DFT results

Formula, Space group, Method, Result
(112)-oriented Mg₂TiNbO₅N surface, No. 1, r²SCAN, surface energy 1.12 J m-2
Ba₃Ir₂O₉, No. 166, r²SCAN, energy lowering from the most stable collinear to a spiral spin structure 0.0 meV per magnetic atom; turn angle per unit length of the magnetic spiral 0 ° per nm; canting angle from collinear alignment of the spin spiral's closest spins that rotate relative to each other 0.00 °
Zn₃Sb₂P₄, No. 2, r2SCAN+rVV10, magnetic moment per atom 0.00 μB per atom
ZnHf₂O₅, No. 63, HSE, theoretical Eg (direct) 5.76 eV; theoretical SOC-corrected band gap 5.73 eV